Calculated properties

[PBEsol] hafnium titanium chromium nitride Hf2Ti2CrN4 [Cm]: ΔEf = -1.53 eV/atom
[PBEsol] MoSi2-type OsAl2: ΔEf = -0.53 eV/atom
[WC] PdSi3P2 [P1] (remark: doubtful: it includes the strain energy of another functional's geometry): ΔEf = -0.32 eV/atom
[HSE06] intermetallic Ta4Mo [I4/mmm] (remark: doubtful: it includes the strain energy of another functional's geometry): ΔEf = -0.09 eV/atom